Simulation summary

## amorphous SiO2 with 4.1×10¹⁴ OH/cm², reaction O-H* + Hf(OiPr)4 → O-Hf(OiPr)3* + iPrOH (Hf(OiPr)4 = tetraisopropoxohafnium), 1.45 nm² cell
optB88-vdW//r²SCAN+rVV10 results
remark: not checked against measurements; one patch of a glass that a learned potential made; the slab has a lower form
reaction energy from the separated reactants to the adsorbed products: -2.40 eV
energy of the separated products relative to the separated reactants: -1.41 eV
desorption energy of the gaseous by-product: 1.00 eV

## vitreous Si2N2O, reaction Si-O + H2O → Si-OH + H-O of one molecule with one Si-O bond, at one 1.63 Å bond picked for a low transition state, with the attacked Si bonded to 3 O and 1 N, and the leaving O to 2 Si at an angle of 122° to the bond
transition-state theory on r²SCAN+rVV10 results
remark: not checked against measurements; a learned potential made the glass; the attacked bond doesn't fully break; no tunnelling or back reaction
base-10 logarithm of the ZPE-inclusive rate prefactor in s⁻¹ at 25 °C: 14.6
log10 of the rate constant in s⁻¹ from the pre-reaction complex at 400 °C: 8.2
log10 per-bond rate (s⁻¹, equilibrated with 1 bar of gas, 400 °C): 4.7
base-10 logarithm of the ZPE-inclusive rate prefactor in s⁻¹ at 400 °C: 13.6
log10 of the rate constant in s⁻¹ from the pre-reaction complex at 900 °C: 10.2
log10 per-bond rate (s⁻¹, equilibrated with 1 bar of gas, 900 °C): 4.9

## amorphous InGaZnO4 (cooled at 3 K/ps), Zn atom (bonded to 4 O; 3.52 Å from the defect) at an O vacancy holding two H (charge 0; as two H on metals; the missing O was bonded to 2 In and 1 Zn; nearest metals In at 2.0 Å, In at 2.1 Å, Zn at 2.2 Å, Ga at 2.9 Å and Zn at 3.3 Å)
r²SCAN results
remark: such values missed their lab check; a learned potential made the glass
QCC C_Q for Zn-67: -23.0 MHz
EFG asymmetry parameter η: 0.78

## CO* → C* + O* on Ru(10-15)
r²SCAN+rVV10//rev-vdW-DF2 results
remark: not checked against measurements
energy change of the surface reaction, each species adsorbed on its own: -0.40 eV

## bare molybdenum(110), Mo(CO)6 adsorbed on a full inhibitor layer of trimethoxy(phenyl)silane (bound by SiPh(OMe)3 → SiC9H13O3* + ½ H2; 1.3 per nm²), less one molecule per cell,, 1.54 nm² cell, gas at 10 Pa
transition-state theory on optB88-vdW//r²SCAN+rVV10 results
remark: not checked against measurements; the adsorbed molecule has taken so much charge that it has all but reacted; with estimated vibrations
lg θeq for molecular adsorption at 250 °C, with no reactions considered: 0.0

## gas-phase dissociative ionization e⁻ + GaMe3(PH3) → GaMe3⁺ + PH3 + 2 e⁻
B2GP-PLYP-D3(BJ)//ωB97X-D3(BJ) results
remark: not checked against measurements
0 K thermochemical limit for the reaction: 8.87 eV

## fluorinated (-111) facet of m-HfO2 carrying 18.3 F per square nanometre, ligand transfer F* + Al(CH3)3 → CH3* + AlF(CH3)2, which hands CH3 to a top Hf atom (originally bonded to 5 F and 3 O), 1.31 nm² cell
RPBE//r²SCAN+rVV10 results
remark: not checked against measurements; the starting site has a lower form; the surface is metastable, as it has a lower form
initial-state adsorption energy E_ads (negative values indicate binding): 0.10 eV
net reaction energy including product desorption, relative to the separated reactants: 0.39 eV
ΔE_rxn (separated reactants → adsorbed products, before desorption): -0.78 eV
product desorption energy: 1.17 eV

## amorphous indium-zinc oxide (1:3 In:Zn), In atom (neighbours O at 2.04, 2.07, 2.08 and 2.10 Å; nearest metal Zn at 3.10 Å; 2.45 Å from the defect) at an O vacancy (charge +1; the missing O was bonded to 2 In and 2 Zn; nearest metals Zn at 1.8 Å, Zn at 2.3 Å, In at 2.4 Å, In at 2.6 Å and Zn at 2.8 Å)
HSE06 on r²SCAN geometries results
remark: a learned potential made the glass; it may ionize in a larger cell; this form is never the stable one in HSE06
s-like net spin within the atom's PAW radius: 0.007 electrons
on-site p spin magnetisation within the PAW radius: 0.002 electrons
d component of the site-projected spin magnetisation (PAW sphere): 0.002 electrons

## SiPh(OMe)3 adsorbed on amorphous Si3N4 with 4.3 NH2 and 4.3 NH per nm², coverage 0.43 per nm², intact
rev-vdW-DF2//r²SCAN+rVV10 results
remark: not checked against measurements; one small patch, and a learned potential made the glass; the surface is metastable, as it has a lower form
electronic adsorption energy ΔE_ads, exothermic negative: -0.94 eV

## C-type Sc2O3, interstitial hydrogen atom, in its lowest form at each charge
HSE results
remark: not checked against measurements
lowest of the three principal elastic dipole components, charge -1, Fermi level pinned to the VBM (positive = lattice dilation): 2.6 eV
elastic dipole tensor, middle principal component, q = -1, EF at VBM, positive if the defect expands the lattice: 5.0 eV
most positive principal value of the elastic dipole tensor for charge state -1, Fermi level pinned at the VBM (positive for an expansive defect): 5.0 eV

## La3TiBi5 in P63/mcm, r2SCAN structure
HSE results
remark: without dispersion, so weakly bound layers or chains may lie too far apart
mean Fermi velocity vF: 7.52 ×10⁵ m/s

## clean NiAl(110), surface Al atom (bonded to 6 Ni and 4 Al, and to Cl of the adsorbate; level with the adsorbate-free surface's top heavy atom) beside reacted SiHCl3 (split into Cl2HSi (on Ni) and Cl (on Al and Ni)), coverage 1.08 per nm²
PBEsol ΔSCF on r²SCAN+rVV10 geometries results
remark: its lab check passed, but had no case like this; other products may be lower
EB(Al 2p3/2) − EB(substrate Al 2p3/2): 0.49 eV